First-principles data

Formula; Symmetry; Case; lab value; Method; Result
Ni2Ga3; P-3m1, No. 164; -; a = 4.054, c = 4.882 Å (β', trigonal or hexagonal); PBE; "crystal density 7.659 g cm⁻³; mean NN distance 2.452 Å; unit-cell edge length a 4.076 Å; c lattice constant 4.919 Å; average Ga-site bond length (first coordination sphere) 2.647 Å"
GeSiO4; I-4m2, No. 119; using the SnSiO4 cell parameters; -; HSE06; theoretical min. direct gap 3.955 eV